First-principles data

FeRuIrSi [F-43m] was studied in DFT-r2SCAN, where its μ_0M_s equals 1.03 T and its electron spin polarisation at εF equals -70 %.
Zr3Au2Zn [P4/mmm] was studied in DFT-r2SCAN, where its mean atomic volume equals 19.5 Å^3/atom.
Within DFT-r2SCAN, Sc9HfZr2 [P4/mmm] is found to have an enthalpy of formation of 0.09 eV per atom.
Within DFT-r2SCAN, K3NaO(NO2)2 [Immm] is found to have an enthalpy of formation of -1.03 eV per atom.
Nb2W2Mo3 [C2/m] was studied in DFT-r2SCAN, where its intensity reflection coefficient at 450 nm equals 58 %, its intensity reflection coefficient at 550 nm equals 57 %, its intensity reflection coefficient at 633 nm equals 60 % and its intensity reflection coefficient at 650 nm equals 61 %.
HfTaO3N [P2_1] was studied in DFT-r2SCAN, where its hafnium 5d occupation number per atom equals 1.7, its centre of gravity of the occupied Hf 5d states with respect to the top of the valence band equals -3.80 eV, its tantalum 5d occupation number per atom equals 2.4, its centre of gravity of the occupied Ta 5d states with respect to the top of the valence band equals -3.94 eV, its oxygen 2p occupation number per atom equals 4.9 and its centre of gravity of the occupied O 2p states with respect to the top of the valence band equals -3.33 eV.
Within DFT-r2SCAN, Na5Co2S5 [I4mm] is found to have an EFG Vzz (Co) of 5.01 ×10²¹ V/m², a Co-site field-gradient asymmetry parameter of 0.09, a Co quadrupolar coupling magnitude of 50.9 MHz and a highest zero-field quadrupole resonance frequency of the Co nuclei of 10.9 MHz.
CsLaCuO3 [C2/m] was studied in r2SCAN shifted to the HSE06 gap, where its refractive index at 589 nm for light polarized along c equals 1.91, its refractive index along a* (λ = 589 nm) equals 2.06 and its nb(589 nm) equals 2.77.
Within DFT-r2SCAN, LuOI [P4/nmm] is found to have a non-SOC r2SCAN band gap of 3.68 eV.
Within DFT-r2SCAN, Li4RuIrO6 [C2] is found to have a shortest Ru–O distance of 1.99 Å, a shortest Ir–O distance of 2.04 Å and a shortest Li–O distance of 2.06 Å.
Ca(H2PO2)2 [C2/c] was studied in r2SCAN+rVV10, where its electron effective mass at 2° from the c axis equals 1.5 mₑ, its effective mass of electrons along the crystallographic b axis equals 3.4 mₑ and its conduction-band effective mass 2° off the bc-plane normal equals 7.0 mₑ.
Within DFT-r2SCAN, LiBS2O8 [Pc] is found to have a Pugh's ratio B/G of 1.74, a longitudinal wave velocity of 5.12 km s⁻¹, a transverse sound velocity of 2.92 km s⁻¹, a Debye velocity of 3.25 km s⁻¹, a TD of 414 K and a κph,min of 1.1 W/m·K.
TbIr3B2 [P6/mmm] was studied in DFT-r2SCAN, where its mean atomic volume equals 13.4 Å^3/atom.
YScSe3 [C2/m] was studied in r2SCAN + spin-orbit coupling, where its ΔSO equals 0.43 eV, its valence-band spin splitting Δv equals 0.00 meV, its valence-band spin-splitting coefficient α equals 0.00 eV Å, its CB spin splitting equals 0.00 meV and its CB spin-splitting coefficient α equals 0.00 eV Å.
Ba4InPu3O12 [Im-3m] was studied in DFT-r2SCAN, where its m(Pu) equals 3.28 μ_B.
Within DFT-r2SCAN, Pd4PtAu [P4/mmm] is found to have a ⟨q_Bader⟩(Pd) of 0.05 e, a ⟨q_Bader⟩(Pt) of -0.12 e and a ⟨q_Bader⟩(Au) of -0.08 e.